Computed values

Formula; System; Functional; Internuclear separation R(Zn–F) [Å]; Internuclear separation R(Zn–Br) [Å]; Bromine–zinc–fluorine angle [°]
gaseous ZnFBr⁻; doublet, anion of: bromofluorozinc; ωB97X-D3(BJ); 1.870; 2.444; 118